LAK run on Pt2P3N [P21] (remark: doubtful: it includes the strain energy of another functional's geometry) finished: ΔE_f = -0.42 eV per atom
r²SCAN run on B3 AlP, +2% uniaxial deformation along [110], cell otherwise fixed finished: computed band-gap energy = 1.84 eV [measured: unstrained AlP (zincblende, F-43m): band gap = 2.45 eV (298 K, indirect)]
GGA-PBEsol run on InAuAs2 [P2/m, No. 10] finished: lowest q = 0 optical phonon frequency ν_opt (minus sign if imaginary) = 67.25 cm-1, EPC constant λ = 0.706, electron MFP at 300 K = 6.223 nm
PET-MAD-S 1.6 (machine-learned potential) run on VIr2Zn [P4/mmm, No. 123], external pressure of 8 GPa finished: volume per atom = 13.3 Å3/atom
GGA-PBEsol run on MgSnBr6 [R-3, No. 148], -1.5% equibiaxial strain in (0001) finished: E(ε) − E(0) = 1.541 meV atom⁻¹, mean in-plane stress (negative in compression) = -0.620 GPa
rigid-ion Morse (force field) run on Ca2Sn3O8 [C2/m, No. 12], uniaxial strain ε = +2% along [010] finished: volume per atom = 14.0 Å3/atom
LDA (VWN) run on KNaCu2Se2 [P-3m1, No. 164], (0001) plane strained biaxially by -3%, remaining dimensions unchanged (remark: doubtful: the gap is so narrow that the bands may be crossed or inverted) finished: computed band-gap energy = 0.09 eV
r²SCAN run on MgLu2GeO6 [R3, No. 146], +1.2% equibiaxial strain in (0001) finished: volume per atom = 11.2 Å3/atom
r²SCAN run on Hf2TaSe2Te4 [P3m1] finished: computed band-gap energy = 0.00 eV
GFN1-xTB (tight binding) run on SnGeSi6 [P-42m, No. 111] finished: lowest q = 0 optical phonon frequency ν_opt (minus sign if imaginary) = 61.79 cm-1
r²SCAN run on BaSc2Te4 [Cccm, No. 66] finished: ΔE_f = -1.50 eV per atom
HSE03+SOC run on Ta4RhCu [Cmmm, No. 65] finished: computed band-gap energy = 0.00 eV
r²SCAN run on CaZnGa [P63/mmc, No. 194], external pressure of 0.5 GPa (remark: without LO-TO splitting) finished: maximum zone-center phonon frequency (no LO-TO splitting) = 206 cm-1
DD-PBE0 run on CsBaCl3 [P4/mbm, No. 127], lattice fixed to that of CsSrCl3 finished: computed band-gap energy = 8.29 eV
SOGGA run on TiTaMnRu [Cmm2, No. 35] finished: computed band-gap energy = 0.00 eV
r²SCAN run on CaPb2Br2Cl4 [Cm, No. 8] (remark: doubtful: it includes the strain energy of another functional's geometry) finished: ΔE_f = -1.74 eV per atom